Computed values

* Cu6Au5Zn (space group No. 71): r²SCAN interband ε_2 at 3 eV 6.8, interband ε_2 at 5 eV 4.8
* Ba2In2Ge2As (space group C2/m): r²SCAN interband ε_2 at 3 eV 13, interband ε_2 at 5 eV 6.5
* Ni7GeSb2 (space group I4/mmm): r²SCAN interband ε_2 at 3 eV 12, interband ε_2 at 5 eV 7.7
* MnPd2Cu (space group No. 123): r²SCAN interband ε_2 at 3 eV 12, interband ε_2 at 5 eV 5.8
* VZnAl2 (space group I-4m2): r²SCAN interband ε_2 at 0.5 eV 26, interband ε_2 at 0.75 eV 22, interband ε_2 at 1 eV 19, interband ε_2 at 1.25 eV 15, interband ε_2 at 1.5 eV 13, interband ε_2 at 2 eV 17
* Sr2PdAl3 (space group R-3m): r²SCAN interband ε_2 at 0.5 eV 50, interband ε_2 at 0.75 eV 33, interband ε_2 at 1 eV 44, interband ε_2 at 1.25 eV 29, interband ε_2 at 1.5 eV 22, interband ε_2 at 2 eV 13
* YRhSi3 (space group No. 107): r²SCAN interband ε_2 at 3 eV 17, interband ε_2 at 5 eV 8.6
* ScMoCr4 (space group No. 216): r²SCAN interband ε_2 at 3 eV 26, interband ε_2 at 5 eV 11
* LaPtAlGe2 (space group No. 107): r²SCAN interband ε_2 at 3 eV 16, interband ε_2 at 5 eV 7.7
* Mg6PtAg (space group R-3m): r²SCAN interband ε_2 at 0.5 eV 56, interband ε_2 at 0.75 eV 24, interband ε_2 at 1 eV 9.8, interband ε_2 at 1.25 eV 9.5, interband ε_2 at 1.5 eV 14, interband ε_2 at 2 eV 26
* Ca4Cu (space group No. 12): r²SCAN interband ε_2 at 0.5 eV 89, interband ε_2 at 0.75 eV 44, interband ε_2 at 1 eV 24, interband ε_2 at 1.25 eV 12, interband ε_2 at 1.5 eV 7.5, interband ε_2 at 2 eV 3.8
* BaCuMgTe3 (space group No. 63): r2SCAN+rVV10 interband ε_2 at 3 eV 1.8, interband ε_2 at 5 eV 10
* TaIrGa (space group P-6m2): r²SCAN interband ε_2 at 0.5 eV 19, interband ε_2 at 0.75 eV 9.1, interband ε_2 at 1 eV 3.3, interband ε_2 at 1.25 eV 3.8, interband ε_2 at 1.5 eV 8.7, interband ε_2 at 2 eV 10
* Ce2SnH2 (space group No. 139): r²SCAN interband ε_2 at 3 eV 13, interband ε_2 at 5 eV 7.4
* SrZn4 (space group No. 139): r²SCAN interband ε_2 at 0.5 eV 44, interband ε_2 at 0.75 eV 31, interband ε_2 at 1 eV 34, interband ε_2 at 1.25 eV 27, interband ε_2 at 1.5 eV 24, interband ε_2 at 2 eV 13
* MgPd2In3 (space group No. 63): r²SCAN interband ε_2 at 3 eV 8.2, interband ε_2 at 5 eV 5.6
* Y6As3PSe2 (space group No. 12): r²SCAN interband ε_2 at 0.5 eV 8.4, interband ε_2 at 0.75 eV 1.9, interband ε_2 at 1 eV 0.84, interband ε_2 at 1.25 eV 0.69, interband ε_2 at 1.5 eV 0.50, interband ε_2 at 2 eV 3.4
* VMnGa2 (space group No. 123): r²SCAN interband ε_2 at 3 eV 15, interband ε_2 at 5 eV 10
* TbRu2Si2 (space group No. 139): r²SCAN interband ε_2 at 0.5 eV 38, interband ε_2 at 0.75 eV 31, interband ε_2 at 1 eV 18, interband ε_2 at 1.25 eV 15, interband ε_2 at 1.5 eV 9.5, interband ε_2 at 2 eV 15
* YSc2Ir9 (space group No. 166): r²SCAN interband ε_2 at 0.5 eV 112, interband ε_2 at 0.75 eV 71, interband ε_2 at 1 eV 62, interband ε_2 at 1.25 eV 59, interband ε_2 at 1.5 eV 47, interband ε_2 at 2 eV 31
* Ti8CO4 (space group No. 115): r²SCAN interband ε_2 at 3 eV 10, interband ε_2 at 5 eV 7.6
* ZrRhPd (space group No. 65): r²SCAN interband ε_2 at 3 eV 24, interband ε_2 at 5 eV 11
* Ca2NiRuSi2 (space group P-4m2): r²SCAN interband ε_2 at 0.5 eV 27, interband ε_2 at 0.75 eV 18, interband ε_2 at 1 eV 25, interband ε_2 at 1.25 eV 25, interband ε_2 at 1.5 eV 26, interband ε_2 at 2 eV 13
* LaAu5Ga2Sn (space group P4/mmm): r²SCAN interband ε_2 at 0.5 eV 73, interband ε_2 at 0.75 eV 43, interband ε_2 at 1 eV 33, interband ε_2 at 1.25 eV 30, interband ε_2 at 1.5 eV 18, interband ε_2 at 2 eV 18
* Mg4AlSn (space group No. 123): r²SCAN interband ε_2 at 3 eV 19, interband ε_2 at 5 eV 2.9
* CsCo2P2 (space group I4/mmm): r²SCAN interband ε_2 at 0.5 eV 9.2, interband ε_2 at 0.75 eV 7.6, interband ε_2 at 1 eV 7.6, interband ε_2 at 1.25 eV 6.3, interband ε_2 at 1.5 eV 8.2, interband ε_2 at 2 eV 18
* ZrNb2Mo (space group No. 123): r²SCAN interband ε_2 at 3 eV 18, interband ε_2 at 5 eV 16
* Co3GaGe2 (space group No. 191): r²SCAN interband ε_2 at 3 eV 10, interband ε_2 at 5 eV 14
* Ca2Rh4Ga3Sn (space group P-4m2): r²SCAN interband ε_2 at 3 eV 7.6, interband ε_2 at 5 eV 4.6
* La3Y4S8 (space group No. 12): r²SCAN interband ε_2 at 3 eV 0.99, interband ε_2 at 5 eV 4.1
* CrNi6Al (space group No. 123): r²SCAN interband ε_2 at 3 eV 14, interband ε_2 at 5 eV 6.0
* Ti8C5O3 (space group No. 166): r²SCAN interband ε_2 at 0.5 eV 62, interband ε_2 at 0.75 eV 23, interband ε_2 at 1 eV 11, interband ε_2 at 1.25 eV 11, interband ε_2 at 1.5 eV 14, interband ε_2 at 2 eV 9.3